First-principles data

| crystal | system | theory | remark | result |
|---|---|---|---|---|
| acid-mediated (H3O⁺) hydrolytic scission of the Si–O bond in aqueous Si(OH)3-OTi(OH)3 (a molecular model of titanium silicate) | associative pathway, 3 additional explicit waters, etchant concentration 1 mol/L | r2SCAN-D4/SMD//B3LYP-D4 | this method missed its lab check; in ωB97M-V/SMD it lies below a neighboring minimum, so is no barrier from that side; includes the metal's uptake of water; the metal may hold too few waters; forms with a further bridge, which can be much lower, were left out | Gibbs energy of the second transition state relative to the separated reactants (H transfer, 25 °C) 52.7 kJ/mol |
| cuprite (Cu2O) | Na incorporated on the Cu sublattice adjacent to a H interstitial, charge 0, C1 but nearly Cs symmetry, local vibrational mode: the highest of 3 | r2SCAN | - | isotope shift of the harmonic wavenumber (D in place of the defect's H) -329.7 cm-1; harmonic H/D wavenumber ratio (D in place of the defect's H) 1.393 |
| O-doped Cu Σ5 (210)[001] symmetric tilt grain boundary (fcc) | A = 0.86 nm² per solute | PBEsol | only its sign in r2SCAN was checked against measurements | Rice-Wang change in the work of separation per solute atom (negative if embrittling) (solute at its most stable site on either fracture surface) -1.07 eV |
| reactant complex of the gas-phase ligand exchange Pt(MeCp)(CH3)3 + Al(CH3)2Cl → Pt(MeCp)(CH3)2Cl + Al(CH3)3 | multiplicity = 1 | PBE0-D3(BJ)//ωB97X-D3(BJ) | not checked against measurements | enthalpy at 298 K relative to the separated reactants -24.6 kJ/mol |
| dissociative electron attachment to gas-phase BFI2 yielding BFI⁻ + I | - | r2SCAN-D4//ωB97X-D3(BJ) | not checked against measurements | thermochemical threshold energy at 0 K 1.59 eV |
| beta-Si3N4 | C incorporated on the N sublattice adjacent to an O interstitial, charge +2, C1 symmetry, local vibrational mode: the highest of 2, shared by the defect's O and C | r2SCAN | - | harmonic wavenumber 1221 cm-1; harmonic wavenumber (¹³C in place of ¹²C at the defect's C) 1192 cm-1; harmonic wavenumber (¹⁸O in place of ¹⁶O at the defect's O) 1204 cm-1 |
| amorphous In-Ga oxide (In:Ga = 1:2) | O atom (bonded to 2 In and 1 Ga at 1.88 to 2.13 Å), defect-free, quenched sample 2 | r2SCAN with semicore states | such values missed their lab check; a learned potential made the glass | quadrupole coupling C_Q of ¹⁷O 4.89 MHz |
| the reaction cyclo[CH(SiCl)CHCHCHCH]* → (Cp)* + SiCl* on Si-terminated NiSi2(111) | - | harmonic transition-state theory on optB88-vdW//rev-vdW-DF2 | the same calculation in rev-vdW-DF2 missed its lab check on barriers | log10 of the forward rate constant in s⁻¹ (200 °C) 7.0; log10 of the forward rate constant in s⁻¹ (300 °C) 8.3; log10 of the forward rate constant in s⁻¹ (400 °C) 9.2; log10 of the backward rate constant in s⁻¹ (300 °C, per site at unit coverages) 8.7 |
| adsorbed CH3CH2C on ε-TaN(10-11) (N termination) | - | rev-vdW-DF2 | - | net Bader charge on the adsorbate -1.12 e; work function change on adsorption (one adsorbate per 1.12 nm²) -0.30 eV; highest harmonic wavenumber of the adsorbate 3007 cm-1 |
| ZrO2:Al,Ga (P21/c monoclinic), Al on 6.25% and Ga on 6.25% of cation sites, compensating vacancies on 3.12% of O sites | zero pressure, one Zr28Al2Ga2O62 SQS | HSE06 on r2SCAN+rVV10 geometries | not checked against measurements | computed band gap (counting any defect levels) 5.2 eV |
| aqueous cleavage of the In-O bond of In(OH)2(H2O)-OGa(OH)2(H2O) (a cluster model of an oxide of In, Ga, Zn or Sn, such as IGZO or ITO) by HF2⁻ | microsolvated by 3 extra waters, 1 mol/L etchant, metal binds the entering ligand first | ωB97M-V/SMD//B3LYP-D4 | this method missed its lab check; includes the metal's uptake of water; the metal may hold too few waters; forms with a further bridge, which can be much lower, were left out | Gibbs energy of the reactant complex relative to the separated reactants (25 °C) -55.6 kJ/mol; Gibbs energy of the first transition state relative to the separated reactants (In-F forms and In-O breaks, 25 °C) -28.3 kJ/mol; Gibbs energy of the first intermediate relative to the separated reactants (with the bond whole and a new group other than water on the metal, 25 °C) -71.8 kJ/mol; Gibbs energy of the second transition state relative to the separated reactants (In-F forms, 25 °C) -38.9 kJ/mol; Gibbs energy of the second intermediate relative to the separated reactants (with the bond whole and a new group other than water on the metal, 25 °C) -80.5 kJ/mol; Gibbs energy of the third transition state relative to the separated reactants (In-O breaks, 25 °C) -36.5 kJ/mol |
| fcc rhodium (111) junction containing 14.2 oxygen atoms per square nanometre at the interface | order bottom → top, close-packed rows parallel, leads in twin relation | r2SCAN | this method missed its lab check; an idealized interface; it has moments that may be an artifact; a lower structure may exist | work of separation (at the weakest cut) 1.23 J/m² |
| H-covered Ge(110) surface, apart from the reacting sites | reaction Ge2H6(g) → GeH3* + GeH3* (dissociative adsorption) at two bonded surface atoms (bare Ge and bare Ge), 1.36 nm² surface cell | HSE06-D3(BJ)//r2SCAN+rVV10 | not checked against measurements; other bonds change too; the product isn't quite the equation's | reaction energy (from the separated reactants to the product) -0.74 eV |
| pristine TiN(100) | reaction RuO4 → RuO2* + O* + O* (in which further bonds part too), 1.16 nm² supercell, gas pressure 10 Pa | transition-state theory on optB88-vdW//r2SCAN+rVV10 | r2SCAN+rVV10 missed its lab check on sticking probabilities; a higher saddle may lie on the way; a structure isn't fully relaxed; other bonds change too | log10 of the reverse rate constant in s⁻¹ (250 °C) 3.9 |
| La-substituted Al0.83Sc0.17N in the rocksalt structure (La cation-site fraction 2.08%) | zero pressure, one Al39Sc8LaN48 SQS | HSE06 on r2SCAN+rVV10 geometries | not checked against measurements | highest filled level relative to the wurtzite phase's (aligned at the anions) 1.32 eV; lowest empty level relative to the wurtzite phase's (aligned at the anions) -0.59 eV |
| amorphous InGaZnO4 with a low mass density of 5.24 g cm⁻³ | O atom (neighbours Ga at 1.84 Å (which has 4 O), Ga at 1.96 Å (5 O), In at 2.11 Å (5 O); 2.43 Å from the defect) at an O vacancy (charge +2; the missing O was bonded to 1 In, 1 Ga and 1 Zn; nearest metals In at 2.5 Å, Zn at 2.7 Å, Ga at 2.8 Å, Zn at 3.0 Å and In at 3.1 Å), spectrum broadened by 1 eV, photon energies calibrated using the experimental ZnO peak | r2SCAN with a full core hole | not checked against measurements; a learned potential made the glass | peak cross-section of the O K-edge absorption (1st of 4 peaks) 1.17 Mb; peak cross-section of the O K-edge absorption (2nd of 4 peaks) 0.93 Mb; peak cross-section of the O K-edge absorption (3rd of 4 peaks) 0.40 Mb; peak cross-section of the O K-edge absorption (4th of 4 peaks) 0.41 Mb |